According to HSE06 ΔSCF on r2SCAN+rVV10 geometries, an O atom (in ClMoO2; bonded to Mo) of reacted MoO2Cl2 (split into ClMoO2 (on O and Y) and Cl (on Y)) on bare bixbyite Y2O3(111) (coverage 0.52 per nm²) (remark: not checked against measurements; other products may be lower) has a ΔBE(O 1s) vs. O bonded to Mo in MoO2Cl2(g) of -2.80 eV. At the GGA-PBEsol level, Os2LaSi2 (I4/mmm, #139) (crystal structure from r2SCAN) shows a ⟨v_F⟩ of 5.42 ×10⁵ m/s. According to ωB97X-D3(BJ), the transition state for the gas-phase ligand-exchange reaction In(CH3)3 + Si2H6 → InH(CH3)2 + CH3SiH2SiH3 (singlet PES) has an abs(ν_imag) of 407 cm⁻¹, an indium–silicon interatomic distance for the additional bond joining the reactants of 2.83 Å, a bond order (Mayer) of the additional In···Si bonding interaction between the reactants of 0.22 and a q_Hirshfeld (first reactant fragment) of 0.14 e. According to ωB97M-V//ωB97X-D3(BJ), gaseous InCl(NEt2) (name: chloro(diethylamido)indium) has an In 5s component of the MO hosting the attached electron after geometry relaxation of the anion of 42 %, an In 5p component of the MO hosting the attached electron after geometry relaxation of the anion of 23 %, a N 2p component of the MO hosting the attached electron after geometry relaxation of the anion of 13 %, a Cl 3p component of the MO hosting the attached electron after geometry relaxation of the anion of 11 % and a √⟨r²⟩ of the excess-electron orbital at the anion's equilibrium structure of 2.1 Å.